Calculated properties

rev-vdW-DF2//r2SCAN+rVV10 gives the etch step (*O)2SiF2 + CF3(g) → (*O)SiF2• + *OCF3 (CF3• breaking the Si-O back bond, from the O side; once the site has reacted with 1 HF) on non-crystalline SiO2 with 4.1 F atoms per square nanometre (Si site, starting bonds (Å): F 1.56, F 1.57, O 1.60, O 1.60, cell 1.45 nm²) (remark: r2SCAN+rVV10 missed its lab check on barriers; one patch of a glass that a learned potential made; one site of one small amorphous model; semilocal DFT tends to lower or remove radicals' barriers; the surface is metastable, as it has a lower form) an intrinsic barrier from the adsorbed state of 3.26 eV, an E_b,rev of 2.08 eV and an overall barrier (largest rise from any state to a later one) of 3.26 eV.